Simulation summary

interphase-boundary diffusion of Ti along the coincidence-matched Cu(111)/Ru(0001) interface, 13:12 interface supercell, azimuthal rotation 16.1°, misfit strain of -2.7% and -2.7% taken up by Ru
functional: GGA-PBEsol
remark: the same calculation in r2SCAN missed its lab check; an idealized interface
Ti–V pair migration energy along [-101] (Cu sites): 0.79 eV
Ti–V pair migration energy along [1-21] (Cu sites): 0.79 eV